First-principles data

When the FeNiB<sub>2</sub>(100) surface (Pmn2<sub>1</sub>, orthorhombic) (6.1 Å film) is calculated with LDA (remark: doubtful: it includes the strain energy of another functional's geometry), the γ<sub>surf</sub> is 3.73 J/m2.
When TiTaAl2 (C2/m) is calculated with PBE, the mean density of states in a window of roughly ±0.4 eV centred on E<sub>F</sub> is 0.609 states/eV per atom.
We ran PBE on the (100) surface of BaMnGe (P4/nmm) (3.9 Å film) (remark: doubtful: it includes the strain energy of another functional's geometry) and found that its γ<sub>surf</sub> is 0.82 J/m2.
We ran PBE0@PBE on an atomically thin sheet of ordered Hf<sub>0.5</sub>Zr<sub>0.5</sub>S<sub>2</sub> (C2/m, monoclinic) (2 layers) and found that its calculated VBM–CBM gap is 2.65 eV.
We ran PBE on the Fe<sub>2</sub>Ni<sub>3</sub>Al<sub>5</sub>(010) surface (C2/m, monoclinic) (4.0 Å film) (remark: doubtful) and found that its workfunction is 4.78 eV.
When neutral V<sub>Ni</sub> in 1T-nickel ditelluride (P-3m1, trigonal) (27-atom cell) is calculated with PBE+D3(BJ), the mean density of states in a window of roughly ±0.4 eV centred on E<sub>F</sub> is 0.549 states/eV per atom.
We ran LDA on the TiVGe<sub>2</sub>Si<sub>2</sub>(100) surface (C2, monoclinic) (4.2 Å film) (remark: doubtful: it includes the strain energy of another functional's geometry) and found that its γ<sub>surf</sub> is 1.68 J/m2.
When Li<sub>8</sub>Au<sub>4</sub>Ga<sub>2</sub>AsP (Pm, monoclinic) is calculated with PBEsol, the average bond length from As to its 14 closest atoms is 2.847 Å and the average bond length from P to its 14 closest atoms is 2.812 Å.